First-principles data

formula, system, method, calculated widest DOS gap near the Fermi level EF [eV], calculated electronic gap between occupied and empty levels [eV], expt.
pyrite-type CoPS, "As_S, on 1 of 8 sublattice sites", PBEsol, 0.893, 0.000, "undoped CoPS (pyrite-type derivative, tetragonal): band gap = 0.4 eV (298 K)"